Task: estimate the r2SCAN+rVV10 result for a 4-atom Cu cluster on TiN(111), with a full layer of NH in the places of the next N (lowest flat-lying form) (remark: an idealized termination).
Answer: smallest Cu-Cu separation within the cluster 2.48 Å, distance to the nearest surface N atom 1.90 Å, overall charge state of the cluster from Bader charge analysis 2.00 e, cluster-projected net spin moment, Hirshfeld scheme 0.0 μ_B and adhesion energy relative to the free cluster frozen in its supported geometry (positive = bound) 3.46 eV